Calculated properties

Within r2SCAN+rVV10, a parallel-plate capacitor of wurtzite-type Al0.67Sc0.33N(0001) with both Pt(111) plates grounded (8 cation planes thick, ordered alloy with zigzag chains of the rarer cation, fcc Pt strained to fit the film, abrupt single-domain model, with Al in place of all the outermost cations at its top interface, polarized toward the top interface, at the interface that the polarization points toward) (remark: not checked against measurements) is found to have a surface density of contacts between the film's Al and the electrode's Pt of 21.7 per nm², a smallest interatomic separation between film-side Al and electrode-side Pt of 2.49 Å and an average Al(film)–Pt(electrode) bond length of 2.73 Å.